At the PBEsol level, In$_{2}$Ge in Fm$\bar{3}$m, no. 225 shows a ΔE$_{f}$ of 0.11 eV atom⁻¹. According to SevenNet-l3i5+D3(BJ) (machine-learned potential), C4H20Al4Cl2P2O6 in P-1 has a ΔE$_{f}$ of -0.79 eV atom⁻¹. According to PBEsol, V$_{2}$ZrTe$_{4}$ in Cm, no. 8 has a largest atomic spin magnetic moment of 2.012 Bohr magnetons. According to N12, GaRhLi$_{2}$ in F$\bar{4}$3m, no. 216 ((001) in-plane biaxial strain of +1.2%) has a density of states within about 0.2 eV of the Fermi energy of 0.339 states/eV per atom, a mean Fermi speed of 7.600 10⁵ m/s, a ΔE vs. the undeformed cell of 1.065 meV atom⁻¹ and a mean in-plane stress σ$_{∥}$ (positive = tensile) of 1.219 GPa.